Q: What does r2SCAN+SOC give for Te$_{P}$ (4-fold site) in Y$_{2}$Ir$_{4}$CuP$_{3}$ (space group P-4m2, no. 115) (sublattice concentration 1/12)?
A: The substitution energy is 1.7 eV.

Q: What does HISS give for the (101) surface plane of Nb$_{2}$PdSi$_{2}$ (space group P4/mbm, no. 127) (12.7 Å thin film)?
A: The theoretical band gap is 0.0 eV.